First-principles data

compound & system & functional & remark & result \\
\hline
the reaction Ti(CH3)Cl3* + H* → Ti(CH3)Cl2* + HCl* on Al-terminated Al3Ti(110) & - & RPBE//rev-vdW-DF2 & DFT didn't follow the whole path & E_act vs. separately adsorbed reactants 1.62 eV \\
hydroxylated bixbyite In2O3(111), with 3.4 bridging OH per nm² & Mg atom (in C5H5Mg; bonded to 5 C, and to 2 O of the surface) of the adsorbed product of the step O-H* + MgCp2 → O-Mg(C5H5)* + CpH, coverage 0.56 per nm² & r2SCAN+rVV10 & the product may have lower forms & minimum Mg–C bond length 2.32 angstrom; longest Mg–C bond length 2.35 angstrom; distance from Mg to the nearest surface O atom 1.94 angstrom; distance from Mg to the farthest surface O atom bonded to it 1.95 angstrom; height above the topmost non-hydrogen atom of the adsorbate-free surface 1.4 angstrom \\
clean ZnO(10-10) surface (wurtzite, B4) & reaction N2H4 → NHNH2* + H* (dissociative adsorption), 1.34 nm² cell & r2SCAN+rVV10 & - & R(H-O) in the transition-state geometry, new bond 1.23 angstrom; R(N-Zn) in the transition-state geometry, new bond 2.01 angstrom; transition-state interatomic distance of the H–N bond broken in the reaction 1.31 angstrom; minimum possible magnitude of the imaginary frequency at the saddle point 1135 cm^-1 \\
bare TiN(100) & In atom (bonded to 3 Cl) of intact adsorbed InCl3, coverage 0.86 per nm² & RPBE ΔSCF on r2SCAN+rVV10 geometries & its lab check passed, but had no case like this; partly dissociated, with a bond stretched by over 18%; its calibration, in a metal, may not carry over; a charge-transfer final state, so the main line may lie higher & In 3d5/2 core-level binding energy relative to E_F (calibrated against one experimental peak) 445.08 eV \\
surface step SiI2OCH(CH2N(CH3)2)(CH3)* → SiIOCH(CH2N(CH3)2)(CH3)* + I* on the Ni/Si-terminated NiSi(010) surface (axes b < a < c) & - & RPBE//rev-vdW-DF2 & the surface itself rearranges; may include a sideways shift of the top layer, which this method favours & forward activation barrier from the adsorbed reactant 0.15 eV \\
H interstitial in amorphous In-W-Zn-O (In:W:Zn = 3:1:2) & 155-atom sample no. 5 & DD-PBE0 & a learned potential made the glass; not checked against measurements & (+1/-1) CTL below the CBM (minimum-energy site for each charge, hydridic H only at -1) 0.05 eV; energy of the conduction band minimum relative to the (+1/-1) transition level, between each charge state's most favourable site 0.79 eV \\
surface-fluorinated β-Ga2O3(010), 11.6 F nm⁻² & ligand transfer F* + SiH2Cl2 → Cl* + SiH2FCl, which hands Cl to a top Ga atom (originally bonded to 3 F and 2 O), 1.37 nm² cell & r2SCAN+rVV10 & not checked against measurements; the surface is metastable, as it has a lower form & adsorption energy of the reactant in the initial state, negative when bound -0.88 eV; reaction energy to the adsorbed products, referenced to the separated reactants, excluding desorption -0.95 eV \\
hydroxylated monoclinic HfO2(-111) surface with terminal and bridging OH densities of 2.3 and 2.3 nm⁻², respectively & reaction O-H* + O-Zr(OH)3* → (O)2Zr(OH)2* + H2O (condensation; following O-H* + ZrCl4 → O-ZrCl3* + HCl and then O-ZrCl3* + H2O → O-ZrCl2(OH)* + HCl and then O-ZrCl2(OH)* + H2O → O-ZrCl(OH)2* + HCl and then O-ZrCl(OH)2* + H2O → O-Zr(OH)3* + HCl; the grafted Zr is bonded to two O and one OH of the surface), 1.31 nm² cell & transition-state theory on rev-vdW-DF2//r2SCAN+rVV10 & not checked against measurements; the products lie above the transition state & base-10 logarithm of the barrier-crossing rate constant in s⁻¹ at 100 °C 1.1; base-10 logarithm of the barrier-crossing rate constant in s⁻¹ at 200 °C 3.3; base-10 logarithm of the barrier-crossing rate constant in s⁻¹ at 300 °C 4.7; base-10 logarithm of the barrier-crossing rate constant in s⁻¹ at 400 °C 5.7 \\